Task: estimate the DD-PBE0 on HSE06 geometries result for a substitutional Tl atom in Si (charge 0, spin 1/2, about C3v symmetry, nucleus: Si with 4 Si at 2.33 to 2.36 Å, 2.33 Å from the atom with the most spin, mean of 3 alike) (remark: probably depends on the cell's size).
Answer: net spin on the atom (in its Voronoi cell) 0.018 electrons